low-cristobalite SiO$_{2}$(101) with surface fluorine at an areal density of 4.9 nm⁻², N atom (bonded to 2 H and N) of intact adsorbed N2H4, adsorbed at an areal density of 0.61/nm²
functional: r2SCAN ΔSCF on r2SCAN+rVV10 geometries
remark: its lab check passed, but had no case like this
BE(N 1s) relative to E$_{vac}$ of the surface prior to adsorption (single-line experimental calibration): 407.21 eV

individual S atom on a defect-free, free-standing trigonal prismatic (1H) WSe$_{2}$ monolayer
functional: RPBE-D3(0) on r2SCAN+rVV10 geometries
remark: r2SCAN+rVV10 missed the one such barrier measured; bonds of the sheet break open; the guest pulls one of the sheet's atoms from its place; a trap on the path costs more to leave; the atom probably desorbs more easily than it passes; partly strain, at r2SCAN+rVV10's lattice constant
energy barrier from its landing spot through the sheet to the opposite side: 3.87 eV

HfO$_{2}$ (polar orthorhombic Pca2₁) doped with Er on 6.25% of the cation sublattice and charge-balanced by vacancies on 1.56% of O sites, (111)-oriented film at 0% epitaxial strain, biaxial, one Hf$_{30}$Er$_{2}$O$_{63}$ special quasirandom structure, uniform switching in which polar layers become spacers and vice versa
functional: r2SCAN+rVV10
average relative displacement of anions and cations on polarization reversal: 0.543 Å
path-averaged effective charge of an anion: -1.95 e

reaction Mo((CH3)3CN)2(N(CH3)2)2* → Mo(CH3C(CH2)(CH3)N)((CH3)3CN)(N(CH3)2)2* + H* on Si-terminated tetragonal MoSi2(112) precovered with 4.8 CH3 per nm², A = 1.65 nm²
functional: harmonic transition-state theory on optB88-vdW//rev-vdW-DF2
remark: the same calculation in rev-vdW-DF2 missed its lab check on clean surfaces' barriers; the surface itself rearranges; the layer rearranges into a higher form than its reference, and a lower one may exist; may be too fast, as any rise to the separated fragments isn't counted
log10 of the forward rate constant in s⁻¹ at 200 °C: -20.6
log10 of the forward rate constant in s⁻¹ at 300 °C: -15.8
log10 of the forward rate constant in s⁻¹ at 400 °C: -12.4
log10 of the reactive sticking coefficient at 300 °C, neglecting site blocking by the layer: -27.5

N$_{2}$ molecule at an interstitial site in amorphous InGaZnO with an In:Ga:Zn ratio of 3:2:1
functional: DD-PBE0
remark: a learned potential made the glass; not checked against measurements; a lower hop is often missed; one hop doesn't show how mobile it is
standard deviation of the lowest single-hop N$_{2}$ migration barrier over void-adjacent sites in charge state 0: 0.85 eV

wurtzite-phase GaN in which phosphorus occupies 2.08% of the anion positions, σ = 0, Ga$_{48}$PN$_{47}$ cell, lowest unconstrained +P → −P path found for 48 f.u.
functional: HSE06 on r2SCAN+rVV10 geometries
theoretical bandgap (at the transition state): 2.91 eV

the transition state of the gas-phase protolysis BBrI2 + HI → BI3 + HBr, singlet path
functional: ωB97X-D3(BJ)
r(B–Br) for the bond being broken: 2.12 Å
Mayer bond index of the breaking B···Br bond: 0.87
r(H–I) for the bond being broken: 1.86 Å
Mayer bond index of the breaking H···I bond: 0.53
length of the developing boron–iodine bond: 2.32 Å
Mayer bond order of the incipient B···I bond: 0.85

a-In-Zn-O (cation ratio In:Zn = 2:1), O atom (neighbours Zn at 2.12 Å (which has 4 O), In at 2.12 Å (6 O), In at 2.19 Å (6 O), In at 2.30 Å (6 O)), non-defective cell, melt-quench realization 6, spectrum broadened by 1 eV, photon energies calibrated using the experimental ZnO peak
functional: r2SCAN with half a core hole
remark: not checked against measurements; a learned potential made the glass
absolute height of the 1st of 3 peaks in the oxygen K-edge absorption spectrum: 1.22 Mb
O K-edge XANES peak height (absolute cross section, 2nd of 3 peaks): 1.07 Mb
oxygen K-edge X-ray absorption cross section at peak 3 of 3: 0.65 Mb

GaAs, gallium–selenium complex (Ga$_\text{As}$–Se$_\text{As}$), charge -1, atom: As with 4 Ga at 2.43 to 2.48 Å, 4.0 Å from the defect
functional: PBEsol ΔSCF on r2SCAN geometries
remark: such values missed their lab check; one k-point can split like atoms by about 0.3 eV
As 3d binding energy shift with respect to the pristine bulk: -0.35 eV

additional iridium atom in the amorphous WO$_{3}$ matrix, q = +3, midgap Fermi level, mean over the most stable site in each supercell
functional: HSE06 on r2SCAN geometries
remark: not checked against measurements; a learned potential made the glass; the glass settled further in some cells
solution energy relative to a free iridium atom: -8.38 eV

4H-SiC, carbon–carbon complex (C$_\text{Si}$–C$_\text{i}$), 4H polytype, charge -1, spin 1/2, on the quasi-cubic site of Si, about Cs symmetry, nucleus: C with 1 C at 1.54 Å and 3 Si at 1.88 to 1.99 Å, 1.54 Å from the atom with the most spin
functional: r2SCAN on HSE06 geometries
atomic spin population (Voronoi partitioning): 0.016 electrons

BiSbTe$_{3}$ (space group P2/m), gadolinium on the bismuth site, alloy with ordered site occupancies, growth conditions best suited to forming the defect, μ_Gd − μ_Gd(elemental) = -3.86 eV, μ_Bi − μ_Bi(elemental) = -0.34 eV
functional: r2SCAN+rVV10 with HSE06 band edges
remark: an unsure finite-size correction; the guest's 4f shell is frozen; not checked against measurements
defect formation energy of the 0 charge state for E$_{F}$ at the valence band edge: 0.23 eV
ΔH$_{f}$ (E$_{F}$ = E$_{VBM}$ + E$_{g}$/2): 0.23 eV